DFT results

BEEF-vdW gives the MnSbTe (001) surface [P2₁/c, No. 14] (d_slab = 11.8 Å) (remark: doubtful: it includes the strain energy of another functional's geometry) a surface energy of 0.54 J/m2.
r²SCAN+SOC predicts that the AcBr₂I (100) surface [Cmcm, No. 63] (d_slab = 9.6 Å) (remark: doubtful: it includes the strain energy of another functional's geometry) has a surface energy of 0.31 J/m2.
MS-B86bl predicts that the RhCoAl₂ (110) surface [Fm3̄m, No. 225] (d_slab = 16.4 Å) (remark: doubtful: it includes the strain energy of another functional's geometry) has a surface energy of 2.15 J/m2.
r2SCAN predicts that the LaAu₂GaSn (100) surface [P4/nmm, No. 129] (d_slab = 9.1 Å) has a surface energy of 1.01 J/m2.
r2SCAN predicts that the Cr₅Fe₃ (010) surface [Cmmm, No. 65] (d_slab = 3.9 Å) (remark: doubtful: the reference from which the result counts may be unsound) has a surface energy of 3.01 J/m2.
PET-MAD-S 1.6 (machine-learned potential) gives the (110) surface of Ta4W5Mo [P4/mmm] (6.8 Å film) a surface energy of 3.11 J/m2.
PBEsol predicts that the Ba₂PtGa (112̄0) surface [R3m, No. 160] (d_slab = 6.7 Å) has a surface energy of 0.60 J/m2.
WC gives the Ba₃Lu₂O₆ (101) surface [I4/mmm, No. 139] (d_slab = 8.4 Å) (remark: doubtful: it includes the strain energy of another functional's geometry) a surface energy of 0.80 J/m2.
PBEsol predicts that the Mg₃ZnO₄ (100) surface [Imm2, No. 44] (d_slab = 7.0 Å) has a surface energy of 1.21 J/m2.
r2SCAN predicts that the Fr₅Br₂I₃ (110) surface [C2/m, No. 12] (d_slab = 10.1 Å) has a surface energy of 0.19 J/m2.
HSE06 predicts that the Pd₂Ni₆N (111) surface [Fm3̄m, No. 225] (d_slab = 12.7 Å) (remark: doubtful: it includes the strain energy of another functional's geometry) has a surface energy of 1.72 J/m2.
BEEF-vdW predicts that the NiCu₃ (001) surface [Pmmn, No. 59] (d_slab = 4.3 Å) (remark: doubtful: it includes the strain energy of another functional's geometry) has a surface energy of 1.43 J/m2.
HISS predicts that the Mg₅LaY₂ (100) surface [I4/mmm, No. 139] (d_slab = 13.2 Å) (remark: doubtful: it includes the strain energy of another functional's geometry) has a surface energy of 0.99 J/m2.
SevenNet-l3i5 (machine-learned potential) predicts that the MgLaPd₂Ge₂ (101̄0) surface [P3̄m1, No. 164] (d_slab = 11.2 Å) has a surface energy of 1.11 J/m2.
BEEF-vdW predicts that the HfNbPd (100) surface [P4/nmm, No. 129] (d_slab = 5.1 Å) (remark: doubtful: it includes the strain energy of another functional's geometry) has a surface energy of 2.20 J/m2.
MACE-MPA-0 (machine-learned potential) gives the Co₃Pt₄Cu (110) surface [P4/mmm, No. 123] (d_slab = 3.8 Å) a surface energy of 1.98 J/m2.
PET-OMat-S (machine-learned potential) predicts that the MoRu₃Ni₂ (010) surface [Amm2, No. 38] (d_slab = 5.3 Å) has a surface energy of 2.66 J/m2.
PET-OMat-S (machine-learned potential) gives the LaAuAsH (112̄0) surface [P3m1, No. 156] (d_slab = 6.5 Å) a surface energy of 0.68 J/m2.
PBEsol predicts that the Ir₂ZnAl (110) surface [Fm3̄m, No. 225] (d_slab = 10.6 Å) has a surface energy of 2.36 J/m2.
MACE-MPA-0 (machine-learned potential) gives the Mn₃Fe₂Co₂ (101̄1) surface [R3̄m, No. 166] (d_slab = 10.5 Å) a surface energy of 2.75 J/m2.
MS-B86bl gives the NaLiZnTe₂ (112̄0) surface [P3m1, No. 156] (d_slab = 6.6 Å) (remark: doubtful: it includes the strain energy of another functional's geometry) a surface energy of 0.21 J/m2.
HISS gives the (11-20) surface of V3Ru4Zn [R-3m] (10.5 Å film) (remark: doubtful: it includes the strain energy of another functional's geometry) a surface energy of 2.90 J/m2.
PET-OMat-S+D3(BJ) (machine-learned potential) gives the In₃GaAl₂N₆ (100) surface [C2, No. 5] (d_slab = 9.9 Å) a surface energy of 2.04 J/m2.
HSE06 gives the BaAu₃Bi₃ (0001) surface [P6₃/m, No. 176] (d_slab = 4.8 Å) (remark: doubtful: it includes the strain energy of another functional's geometry) a surface energy of 0.49 J/m2.
r²SCAN+SOC predicts that the CaAu₂Al (100) surface [Pnma, No. 62] (d_slab = 3.7 Å) (remark: doubtful: it includes the strain energy of another functional's geometry) has a surface energy of 1.04 J/m2.
rigid-ion Morse (force field) gives the SrCaTi₂O₆ (100) surface [I4̄2m, No. 121] (d_slab = 10.8 Å) a surface energy of 1.58 J/m2.
HSE06 gives the BaPdP (112̄0) surface [P6₃/mmc, No. 194] (d_slab = 6.2 Å) (remark: doubtful: it includes the strain energy of another functional's geometry) a surface energy of 0.82 J/m2.
MEAM (force field) gives the (110) surface of CoPt4 [I4/m] (4.3 Å film) a surface energy of 2.68 J/m2.
HSE06 predicts that the Zr₃As₂ (100) surface [Pnma, No. 62] (d_slab = 10.5 Å) (remark: doubtful: it includes the strain energy of another functional's geometry) has a surface energy of 1.62 J/m2.
HSE06 gives the (100) surface of CaIrCoSi2 [I-4m2] (4.0 Å film) (remark: doubtful: it includes the strain energy of another functional's geometry) a surface energy of 1.63 J/m2.
PBEsol predicts that the (001) surface of Fe8Sn [I4/mmm] (5.3 Å film) has a surface energy of 2.58 J/m2.
PBEsol gives the Fe₆CoPd₅ (001) surface [Immm, No. 71] (d_slab = 11.2 Å) a surface energy of 2.06 J/m2.